DFT results

* Al3PAs2 [P3m1, no. 156]: DFT-HSE06 calculated band gap 2.27 eV
* monoclinic scandium sesquioxide, uniaxial strain ε = -0.75% along [001]: r2SCAN+rVV10 calculated band gap 4.06 eV [observed: unstrained Sc2O3 (Ia-3): band gap 6.0 eV (approximate)]
* Hf2MnRh [P4/mmm]: WC calculated band gap 0.00 eV
* tungsten digermanide [I4/mmm, no. 139], (001) in-plane biaxial strain of +2%, no out-of-plane cell relaxation: r2SCAN+rVV10 calculated band gap 0.00 eV
* Ga3Co4Mn [R-3m, no. 166]: v2-sregTM calculated band gap 0.00 eV
* InAuMg2Se4 [Cm, no. 8]: optB88-vdW calculated band gap 0.00 eV
* CuVTi2 [P42/mmc, no. 131]: BEEF-vdW calculated band gap 0.00 eV
* CaLa2Mg [P4mm]: DFT-r2SCAN calculated band gap 0.00 eV
* LuBaO6Cl [P312, no. 149]: B3LYP calculated band gap 3.27 eV
* CaZrB4 [P6/mmm]: DFT-HSE06 calculated band gap 0.00 eV
* Pt2GeSi [Cm]: DFT-HSE06 calculated band gap 0.00 eV
* Al2CaSrSi2O8F2 [C2, no. 5], (010)-plane biaxial strain: -0.75%: evGW0@r2SCAN calculated band gap 8.47 eV